{"formula": "CoMgO2", "sg": "Pmn21", "case": "neutral vacancy on the cobalt sublattice, 32-atom cell, μi = μi(pure element)", "xc": "DFT-PBE", "remark": "not the ground state; doubtful", "ΔEf [eV]": 0.38}
{"formula": "rutile SnO2", "sg": "P42/mnm", "case": "neutral H interstitial, 24-atom cell, Sn-rich", "xc": "DFT-PBE", "ΔEf [eV]": 0.45}
{"formula": "stishovite (silica)", "case": "neutral fluorine at an interstitial site, 24-atom cell, O-rich growth conditions", "xc": "DFT-PBE", "ΔEf [eV]": 5.43}
{"formula": "SiGeO4", "sg": "Cmmm", "case": "neutral silicon antisite on the germanium site, in-plane biaxial strain of -2.25%, (001)-oriented ({001} in the tetragonal setting), supercell size 24 atoms, elemental reference states", "xc": "DFT (LDA)", "ΔEf [eV]": -3.68}
{"formula": "magnesium alanate", "case": "neutral vacancy on the aluminum sublattice in a sheet, 44-atom cell, μi = μi(pure element)", "xc": "PBE+D3(BJ)", "remark": "doubtful: it includes the strain energy of another functional's geometry", "ΔEf [eV]": 6.31}
{"formula": "ZnHgS2", "sg": "R3m", "case": "neutral oxygen at an interstitial site, 28-atom cell, μi = μi(pure element)", "xc": "SCAN", "remark": "doubtful: it includes the strain energy of another functional's geometry", "ΔEf [eV]": -0.42}
{"formula": "wurtzite gallium arsenide", "sg": "P63mc", "case": "neutral hydrogen at an interstitial site, 36-atom cell, As-rich growth conditions", "xc": "MACE-MPA-0 (machine-learned potential)", "ΔEf [eV]": 1.10}
{"formula": "Al6N5P", "sg": "P3m1", "case": "neutral hydrogen at an interstitial site, 36-atom cell, μi = μi(pure element)", "xc": "DFT (r2SCAN)", "remark": "doubtful: it includes the strain energy of another functional's geometry", "ΔEf [eV]": 1.16}
{"formula": "strontium titanate", "sg": "P63/mmc", "case": "neutral vacancy on the oxygen sublattice (6-fold site), 30-atom cell, μi = μi(pure element)", "xc": "SevenNet-0 (machine-learned potential)", "ΔEf [eV]": 4.59}
{"formula": "omega-zirconium", "sg": "P6/mmm", "case": "neutral carbon at an interstitial site, 36-atom cell, μi = μi(pure element)", "xc": "DFT (r2SCAN)", "remark": "doubtful: it includes the strain energy of another functional's geometry", "ΔEf [eV]": -1.85}
{"formula": "PtHfSi2", "sg": "Pmc21", "case": "neutral silicon antisite on the platinum site, 32-atom cell, μi = μi(pure element)", "xc": "DFT (r2SCAN)", "ΔEf [eV]": 2.30}
{"formula": "ZrGe3O8", "sg": "Pmmm", "case": "neutral vacancy on the oxygen sublattice (site 1 of 4), 36-atom cell, μi = μi(pure element)", "xc": "DFT-PBEsol", "ΔEf [eV]": 4.71}
{"formula": "NiPdSi2", "sg": "P21/m", "case": "neutral vacancy on the silicon sublattice (8-fold site), 32-atom cell, μi = μi(pure element)", "xc": "DFT-PBE", "ΔEf [eV]": 1.18}
{"formula": "AlBNP", "sg": "P-6m2", "case": "neutral boron antisite on the phosphorus site, 48-atom cell, μi = μi(pure element)", "xc": "DFT (LDA)", "remark": "doubtful: it includes the strain energy of another functional's geometry", "ΔEf [eV]": 2.50}
{"formula": "GeSi5N8", "sg": "R-3m", "case": "neutral native nitrogen interstitial, 28-atom cell, μi = μi(pure element)", "xc": "PBE+D3", "remark": "doubtful: it includes the strain energy of another functional's geometry", "ΔEf [eV]": 5.49}
{"formula": "GaInCu2O4", "sg": "P-3m1", "case": "neutral vacancy on the copper sublattice, 32-atom cell, μi = μi(pure element)", "xc": "DFT-PBE", "ΔEf [eV]": 0.97}
{"formula": "face-centered cubic ruthenium", "case": "neutral boron at an interstitial site, 36-atom cell, μi = μi(pure element)", "xc": "PET-OMAD-S (machine-learned potential)", "ΔEf [eV]": -0.08}
{"formula": "VNbC2", "sg": "P-6m2", "case": "neutral Nb vacancy, 36-atom cell, from the pure elements", "xc": "DFT (LDA)", "remark": "doubtful: it includes the strain energy of another functional's geometry", "ΔEf [eV]": 4.13}
{"formula": "beta-silicon nitride", "case": "neutral vacancy on the nitrogen sublattice (site 1 of 2), 28-atom cell, Si-rich growth conditions", "xc": "DFT-PBE", "ΔEf [eV]": 3.65}
{"formula": "SnSi7", "sg": "Pmm2", "case": "neutral vacancy on the silicon sublattice (site 3 of 5), 32-atom cell, Si-rich growth conditions", "xc": "AM05", "remark": "doubtful: it includes the strain energy of another functional's geometry", "ΔEf [eV]": 3.77}
{"formula": "NiTi", "sg": "P21/m", "case": "neutral Ti vacancy, under -1.5% of biaxial strain in the (010) plane, 24-atom cell, Ti-rich", "xc": "DFT (r2SCAN)", "remark": "doubtful: it includes the strain energy of another functional's geometry", "ΔEf [eV]": 3.23}
{"formula": "zinc-blende aluminum arsenide", "sg": "F-43m", "case": "neutral vacancy on the arsenic sublattice, 32-atom cell, Al-rich growth conditions", "xc": "MACE-MPA-0 (machine-learned potential)", "ΔEf [eV]": 2.44}
{"formula": "ReMoS2Te2", "sg": "Imm2", "case": "neutral sulfur antisite on the molybdenum site, 24-atom cell, μi = μi(pure element)", "xc": "DFT-PBE", "remark": "doubtful: it includes the strain energy of another functional's geometry", "ΔEf [eV]": 3.28}
{"formula": "Hg6ScZr", "sg": "P-6m2", "case": "neutral scandium antisite on the mercury site (site 1 of 2), 24-atom cell, μi = μi(pure element)", "xc": "vdW-DF", "remark": "doubtful: it includes the strain energy of another functional's geometry", "ΔEf [eV]": -0.51}
{"formula": "NbTaN2", "sg": "P-6m2", "case": "neutral vacancy on the niobium sublattice, 36-atom cell, μi = μi(pure element)", "xc": "DFT-PBE", "remark": "doubtful: it includes the strain energy of another functional's geometry", "ΔEf [eV]": 3.23}
{"formula": "yttrium nickel borocarbide", "sg": "I4/mmm", "case": "neutral vacancy on the nickel sublattice, 30-atom cell, μi = μi(pure element)", "xc": "SevenNet-0 (machine-learned potential)", "ΔEf [eV]": 1.56}
{"formula": "Al12CoRu", "sg": "Amm2", "case": "neutral vacancy on the aluminum sublattice (next to 10 Al and 1 Ru), 28-atom cell, μi = μi(pure element)", "xc": "PET-MAD-S 1.6 (machine-learned potential)", "ΔEf [eV]": 0.36}
{"formula": "sudburyite (palladium antimonide)", "case": "neutral vacancy on the palladium sublattice, 32-atom cell, Sb-rich growth conditions", "xc": "DFT-PBEsol", "ΔEf [eV]": 0.16}
{"formula": "defect chalcopyrite Al2CdTe4", "case": "neutral vacancy on the aluminum sublattice (site 2 of 2), 35-atom cell, μi = μi(pure element)", "xc": "PET-OMat-S (machine-learned potential)", "ΔEf [eV]": 3.24}
{"formula": "α-quartz germanium dioxide", "case": "neutral vacancy on the oxygen sublattice, 27-atom cell, Ge-rich growth conditions", "xc": "DFT (LDA)", "remark": "doubtful: it includes the strain energy of another functional's geometry", "ΔEf [eV]": 0.77}
{"formula": "Si7Ge", "sg": "Cm", "case": "neutral silicon antisite on the germanium site, 32-atom cell, Si-rich growth conditions", "xc": "MS2", "remark": "doubtful: it includes the strain energy of another functional's geometry", "ΔEf [eV]": 0.15}
{"formula": "NbZrN2", "sg": "P-3m1", "case": "neutral vacancy on the nitrogen sublattice (next to 6 Zr), 32-atom cell, μi = μi(pure element)", "xc": "PET-MAD-S 1.6 (machine-learned potential)", "ΔEf [eV]": 3.69}